Computed values

Within DD-PBE0 on HSE06 geometries, a Ta substitutional on Al (TaAl) in wurtzite aluminum nitride in P6₃mc (charge 0, spin 1, about C3v symmetry, nucleus: N with 3 Al at 1.87 to 1.88 Å and 1 Ta at 2.21 Å, 2.21 Å from the atom with the most spin) is found to have an isotropic part of the nitrogen-14 hyperfine tensor of -2.87 MHz, a ¹⁴N dipolar HFCC A_dip (A∥ = A_iso + 2A_dip) of -0.85 MHz, an e²Qq/h (¹⁴N) of 0.46 MHz and a spin density integrated over the atom's Voronoi cell of 0.083 electrons.